Computed values

- non-crystalline In–Ga–Zn oxide with [In]:[Ga]:[Zn] = 3:2:1, Ga atom (bonded to 4 O; 3.86 Å from the defect) at an O vacancy (charge +2; the missing O was bonded to 2 In and 1 Ga; nearest metals In at 2.0 Å, In at 2.4 Å, Ga at 2.6 Å, Ga at 3.0 Å and Ga at 3.4 Å): LAK on r2SCAN geometries (remark: such values missed their lab check; a learned potential made the glass; the sign means little, as η is near 1) ⁷¹Ga quadrupole coupling constant (C_Q) -28.9 MHz
- InGaZnO₄ in a low-density amorphous state at 5.53 g/cm³, Ga atom (bonded to 4 O; 3.05 Å from the defect) at an O vacancy holding one H (charge +1; as H on metal; the missing O was bonded to 3 Ga and 1 Zn; nearest metals Ga at 2.1 Å, Zn at 2.2 Å, Ga at 2.4 Å, Ga at 2.5 Å and Ga at 3.1 Å): LAK on r2SCAN geometries (remark: such values missed their lab check; a learned potential made the glass; the structure isn't a minimum in HSE06) ⁷¹Ga quadrupole coupling constant (C_Q) 14.8 MHz
- amorphous Ga-Zn oxide (Ga:Zn = 1:1), Ga atom (bonded to 5 O; 3.65 Å from the defect) at an O vacancy holding one H (charge -1; as H on metal; the missing O was bonded to 1 Ga and 3 Zn; nearest metals Ga at 1.5 Å, Zn at 1.7 Å, Zn at 1.8 Å, Zn at 2.0 Å and Ga at 3.3 Å): LAK on r2SCAN geometries (remark: such values missed their lab check; a learned potential made the glass; metals trap two of the electrons, and in HSE06 such forms are almost never as stable as charge +1) ⁷¹Ga quadrupole coupling constant (C_Q) -25.7 MHz
- Ga₂O₃ with an amorphous structure, Ga atom (bonded to 4 O; 3.69 Å from the defect) at an O vacancy holding one H (charge +1; as H on metal; the missing O was bonded to 3 Ga; nearest metals Ga at 1.8 Å, Ga at 2.0 Å, Ga at 2.3 Å, Ga at 3.1 Å and Ga at 3.2 Å): r2SCAN meta-GGA (remark: such values missed their lab check; a learned potential made the glass) ⁷¹Ga quadrupole coupling constant (C_Q) -16.6 MHz, EFG asymmetry parameter η 0.70
- In-Ga-O in the amorphous phase (In:Ga at. ratio 2:1), Ga atom (bonded to 4 O; 3.22 Å from the defect) at an O vacancy holding one H (charge +1; as H on metal; the missing O was bonded to 1 In and 2 Ga; nearest metals Ga at 2.1 Å, Ga at 2.5 Å, In at 3.1 Å, Ga at 3.2 Å and Ga at 3.6 Å): LAK on r2SCAN geometries (remark: such values missed their lab check; a learned potential made the glass; the sign means little, as η is near 1) ⁷¹Ga quadrupole coupling constant (C_Q) 15.3 MHz
- non-crystalline In–Ga–Zn oxide with [In]:[Ga]:[Zn] = 1:3:2, Ga atom (bonded to 4 O; 3.29 Å from the defect) at an O vacancy holding two H (charge 0; as two H on metals; the missing O was bonded to 1 In, 1 Ga and 2 Zn; nearest metals Zn at 1.7 Å, Ga at 1.9 Å, Zn at 2.3 Å, In at 2.4 Å and Zn at 3.5 Å): LAK on r2SCAN geometries (remark: such values missed their lab check; a learned potential made the glass) ⁷¹Ga quadrupole coupling constant (C_Q) 8.6 MHz
- non-crystalline In–Ga–Zn oxide with [In]:[Ga]:[Zn] = 1:2:1, Ga atom (bonded to 5 O; 2.75 Å from the defect) at interstitial H (charge -1; as H on metal; nearest metals Ga at 1.6 Å, Zn at 2.1 Å, Ga at 2.7 Å, Ga at 3.1 Å and Ga at 3.2 Å): LAK on r2SCAN geometries (remark: such values missed their lab check; a learned potential made the glass; usually not the lowest form at this charge; includes a lasting rearrangement of the glass) ⁷¹Ga quadrupole coupling constant (C_Q) -15.9 MHz
- amorphous In-Ga oxide (In:Ga = 1:5), Ga atom (bonded to 4 O and 1 H; to 4 O without the defect; 1.99 Å from the defect) at an O vacancy holding two H (charge 0; as two H on metals; the missing O was bonded to 3 Ga; nearest metals Ga at 2.0 Å, Ga at 2.0 Å, Ga at 2.5 Å, Ga at 3.2 Å and Ga at 3.6 Å): r2SCAN meta-GGA (remark: such values missed their lab check; a learned potential made the glass) ⁷¹Ga quadrupole coupling constant (C_Q) 15.2 MHz, EFG asymmetry parameter η 0.85
- non-crystalline In–Ga–Zn oxide with [In]:[Ga]:[Zn] = 3:1:2, Ga atom (bonded to 5 O; to 4 O without the defect; 3.71 Å from the defect) at interstitial H (charge -1; as H on metal; nearest metals In at 1.7 Å, Ga at 1.9 Å, Zn at 2.9 Å, Ga at 3.0 Å and Ga at 3.2 Å): HSE06 on r2SCAN geometries (remark: such values missed their lab check; a learned potential made the glass; usually not the lowest form at this charge) ⁷¹Ga quadrupole coupling constant (C_Q) -17.1 MHz
- non-crystalline In–Ga–Zn oxide with [In]:[Ga]:[Zn] = 2:1:1, Ga atom (bonded to 4 O at 1.81 to 1.87 Å), undefected host, quenched structure no. 3: HSE06 on r2SCAN geometries (remark: such values missed their lab check; a learned potential made the glass) ⁷¹Ga quadrupole coupling constant (C_Q) 12.9 MHz
- Ga-Zn-O in the amorphous phase (Ga:Zn at. ratio 2:1), Ga atom (bonded to 5 O; to 4 O without the defect; 3.04 Å from the defect) at interstitial H (charge -1; as a hydroxyl; nearest metals Ga at 2.5 Å, Ga at 2.5 Å, Zn at 2.9 Å, Ga at 3.0 Å and Ga at 3.2 Å): HSE06 on r2SCAN geometries (remark: such values missed their lab check; a learned potential made the glass; metals trap two of the electrons, and in HSE06 such forms are almost never as stable as charge +1; includes a lasting rearrangement of the glass; the sign means little, as η is near 1) ⁷¹Ga quadrupole coupling constant (C_Q) -24.9 MHz
- non-crystalline In–Ga–Zn oxide with [In]:[Ga]:[Zn] = 1:1:2, Ga atom (bonded to 4 O; 2.93 Å from the defect) at an O vacancy (charge 0; the missing O was bonded to 1 In, 1 Ga and 2 Zn; nearest metals Zn at 1.6 Å, Zn at 1.7 Å, In at 2.1 Å, Ga at 2.9 Å and Ga at 3.7 Å): HSE06 on r2SCAN geometries (remark: such values missed their lab check; a learned potential made the glass; includes a lasting rearrangement of the glass) ⁷¹Ga quadrupole coupling constant (C_Q) 33.3 MHz